{"compound": "UMn₂Ge₂", "space_group": "I4/mmm", "system": "(103) facet, Mn termination above Ge", "method": "r²SCAN", "surface energy σ [J/m^2]": 1.23}
{"compound": "Nd₂Mn₃Sb₄S₁₂", "space_group": "P1̄", "system": "(011̄) facet, S termination above S, from the bulk band edges", "method": "r²SCAN", "remark": "4f levels left out", "E_vac − E_CBM [eV]": 3.91}